DFT results

crystal & symmetry & system & theory & remark & result \\
\hline
orthorhombic Mg$_{2}$CuO$_{3}$ & Immm, orthorhombic & - & MACE-MPA-0 (machine-learned potential) & - & formation energy per atom -2.04 eV atom⁻¹ \\
tetragonal Ta$_{2}$NbC$_{2}$Si & I4mm, tetragonal & - & DFT-PBE & - & electronic DOS in a window of about ±0.2 eV centered on the Fermi energy 0.277 states/eV per atom \\
trigonal Co$_{9}$Cu$_{5}$ & P3m1, trigonal & under biaxial strain of -0.8% in the (0001) plane & DFT-PBEsol & - & electronic DOS in a window of about ±0.4 eV centered on the Fermi energy 0.881 states/eV per atom; spin polarization P close to the Fermi level -52.84 %; max. atomic spin moment m$_{s}$ 1.635 μ_B; E(ε) − E(0) 2.117 meV/atom; mean in-plane stress σ$_{∥}$ (positive = tensile) -3.913 GPa \\
monoclinic FeCoP$_{2}$O$_{8}$ & P2$_{1}$/m, monoclinic & - & DFT-r2SCAN & - & max. atomic spin moment m$_{s}$ 4.160 μ_B \\
TiNb4VN6 & Pmm2 & - & BLYP & doubtful: it includes the strain energy of another functional's geometry & formation energy per atom -1.01 eV atom⁻¹ \\
hexagonal TiWGe & P$\bar{6}$2m, hexagonal & under biaxial strain of +1% in the (11$\bar{2}$0) plane & DFT-r2SCAN & - & atomic volume 15.8 Å³ per atom \\
RuCoNiSi6 & Imm2 & at 8 GPa & MS2 & - & electronic DOS in a window of about ±0.2 eV centered on the Fermi energy 0.300 states/eV per atom \\
tetragonal Li$_{4}$NbO$_{4}$ & I4/m, tetragonal & - & DFT-PBEsol & - & atomic volume 10.6 Å³ per atom \\